| crystal | space group | case | method | remark | substitution energy E_sub [eV] |
|---|---|---|---|---|---|
| Ba4OBr6 | P6_3mc, hexagonal | substitutional strontium on the barium site (10-fold site), 1 out of 16 | DFT-PBEsol | - | 0.30 |
| MgSiO3 | Imm2, orthorhombic | substitutional sulfur on the oxygen site (site 1 of 4), 1 out of 18 | DFT-PBEsol | - | 5.43 |
| MgAgSe2O6 | C2/m | Sb substituting for Se, 1 in 6 | DFT-r2SCAN | - | 0.17 |
| MgPd2Ga | P4/mmm, tetragonal | substitutional cadmium on the gallium site, 1 out of 8 | DFT (LDA) | doubtful: it includes the strain energy of another functional's geometry | 0.35 |
| YCo2SiP | I4mm, tetragonal | substitutional sulfur on the phosphorus site, 1 out of 5 | DFT-PBEsol | - | 0.55 |
| K2HgGeI6 | R3, rhombohedral | substitutional gold on the mercury site, 1 out of 4 | PET-OMat-S (machine-learned potential) | doubtful: it relaxed to a cell whose proportions differ from the given one's by over 8% | 0.91 |
| Zr4PtCu | P4/mmm, tetragonal | substitutional gold on the platinum site, 1 out of 4 | SG4 | - | 0.90 |
| Hf3Te2 | I4/mmm | Na substituting for Hf (13-fold site), 1 in 15 | rev-vdW-DF2 | doubtful: it includes the strain energy of another functional's geometry | 1.45 |
| β-MoB2 | R-3m | W substituting for Mo, 1 in 8 | DFT-PBEsol | - | 0.26 |
| SrPdZnGe2 | I-4m2, tetragonal | substitutional indium on the palladium site, 1 out of 5 | DFT-HSE06 | doubtful: it includes the strain energy of another functional's geometry | 1.18 |
| RuIr7 | Fm-3m | Ni substituting for Ir (next to 12 Ir), 1 in 28 | DFT-PBEsol | - | 0.15 |
| Ga2S3 | I4_1md, tetragonal | substitutional germanium on the gallium site, 1 out of 16 | DFT-PBEsol | - | 1.92 |
| In8P3As5 | P3m1 | Al substituting for In (site 3 of 8), 1 in 24 | DFT-HSE06 | doubtful: it includes the strain energy of another functional's geometry | -0.53 |
| orthorhombic Cu2GeSe3 | - | substitutional chlorine on the selenium site (next to 3 Cu and 1 Ge), 1 out of 15 | optB88-vdW | doubtful: it includes the strain energy of another functional's geometry | -0.48 |
| Sn5Ge2Si5 | Pm, monoclinic | substitutional gallium on the tin site (next to 1 Ge and 3 Sn), 1 out of 10 | r2SCAN+SOC | doubtful: it includes the strain energy of another functional's geometry | -0.38 |
| BaPt4Ge12 | Im-3 | Al substituting for Pt, 1 in 8 | r2SCAN+SOC | doubtful: it includes the strain energy of another functional's geometry | 1.52 |